Computed values

formula, case, method, remark, result
"NH₂/NH-terminated β-Si₃N₄(10-10) (4.5 NH₂/nm², 4.5 NH/nm²)", "etch step (*N)3Si(NH2) + HCl(g) → (*N)2SiCl(NH2) + *NH (HCl breaking the Si-N back bond), 1.32 nm² cell", HSE06-D3(BJ)//r2SCAN+rVV10, r2SCAN+rVV10 missed its lab check on barriers; a higher saddle may lie on the way; the saddle covers only a later part of the step, E(TS) − E(separated reactants) 0.75 eV
amorphous silicon oxycarbide with 9% C and no H (modelled as Si42C10O64), "reaction Si-O + CH3OH → Si-OCH3 + H-O of one molecule with one Si-O bond, at one 1.67 Å bond picked as typical, with the attacked Si bonded to 3 O and 1 C, and the leaving O to 2 Si at an angle of 131° to the bond", r2SCAN+rVV10, "barely checked against measurements; the glass is a bond-switching model; probably about 0.2 eV too low, to judge by coupled cluster on molecules", relative TS energy ΔETS (w.r.t. the gas-phase reactant and guest-free glass) 1.85 eV
hydrogenated amorphous silicon carbide (SiC:H) with 42% H (modelled as Si40C44H60), "reaction Si-C + CH3OH → Si-OCH3 + H-C of one molecule with one Si-C bond, at one 1.91 Å bond picked for a low transition state, with the attacked Si bonded to 1 H and 3 C, and the leaving C to 1 H and 3 Si at angles of 101°, 103° and 131° to the bond", r2SCAN on r2SCAN+rVV10 geometries, "barely checked against measurements; the glass is a bond-switching model; probably about 0.2 eV too low, to judge by coupled cluster on molecules", relative TS energy ΔETS (w.r.t. the gas-phase reactant and guest-free glass) 1.75 eV; E_act with respect to the molecule's most favorable state next to the bond 1.09 eV
amorphous Nb2O5, "reaction Nb-O + H2S → Nb-SH + H-O of one molecule with one Nb-O bond, at one 3.39 Å bond picked for a low transition state, with the attacked Nb bonded to 5 O, and the leaving O to 2 Nb at angles of 113° and 134° to the bond", r2SCAN+rVV10, "barely checked against measurements; a learned potential made the glass; other bonds change too; probably about 0.2 eV too low, to judge by coupled cluster on molecules; the search is unsure in glasses with a metal; the attacked bond doesn't fully break; a higher saddle may lie on the way; counted from a lower form of the glass", relative TS energy ΔETS (w.r.t. the gas-phase reactant and guest-free glass) -0.08 eV